| compound | space group | lab value | theory | remark | result |
|---|---|---|---|---|---|
| In$_{2}$Bi | P$\bar{6}$m2 | - | r²SCAN | - | density of states within about 0.2 eV of the Fermi level 0.433 states/eV per atom; mean Fermi velocity 10.61 10⁵ m/s |
| ferroelectric lithium metatantalate | R3c | formation enthalpy = -1419.2 kJ/mol (hexagonal, 298 K) | PBE | doubtful: it includes the strain energy of another functional's geometry | formation energy -2.72 eV/atom |